First-principles data

Crystal, Symmetry, System, Theory, Result
In7PAs6, R3m, at 2 GPa, HISS+SOC, calculated E_g (direct) 0.977 eV
wurtzite-derived Mg2PN3, -, -, PBEsol, K_0 157 GPa
AuGaSe2, "I-42d, No. 122", -, PET-MAD-S 1.6 (machine-learned potential), minimum optical phonon frequency ω_min at the Γ point (imaginary modes negative) -30.85 cm⁻¹
CaZnCuGe2, "I-4m2, No. 119", -, LDA, DOS within ~0.2 eV of E_F 0.191 states/eV per atom